{"formula": "Hf2TaNbGe2", "sg": "Immm", "case": "Ti substituting for Hf, 1 in 10", "xc": "r2SCAN", "a [Å]": 3.818, "length of lattice vector b [Å]": 3.871, "c-axis lattice parameter [Å]": 14.71, "average of the 5 shortest interatomic distances from the doping site [Å]": 2.738, "atomic volume change ΔΩ/Ω0 [%]": -0.607}
{"formula": "Pb3 S3 Sn2 Te2", "sg": "Cm, No. 8", "case": "substitutional arsenic on the sulfur site (AsS) (next to 5 Pb and 1 Sn), 1 in 9", "xc": "r2SCAN", "a [Å]": 14.24, "length of lattice vector b [Å]": 4.329, "c-axis lattice parameter [Å]": 10.88, "average of the 6 shortest interatomic distances from the doping site [Å]": 2.977, "atomic volume change ΔΩ/Ω0 [%]": -1.515}